Simulation summary

When a neutral Pt_Cd center in tetragonal CdPtY (#107) (27-atom supercell) is calculated with DFT-LDA, the density of states within about 0.4 eV of the Fermi level is 0.374 states/eV per atom.
When a neutral H_i center in tetragonal Hf2O8TiZr (#82) (24-atom supercell) is calculated with DFT (PBE) (remark: doubtful), the net spin moment of the cell is 1.001 μB and the largest spin moment on one atom is 0.552 μB.
When a sheet of WSeTe (P63mc) (2 layers) is calculated with rev-vdW-DF2 (remark: doubtful), the ionization energy is 5.5 eV.
When Ru (Fm-3m) is calculated with r2SCAN meta-GGA, the density of states within about 0.4 eV of the Fermi level is 1.034 states/eV per atom.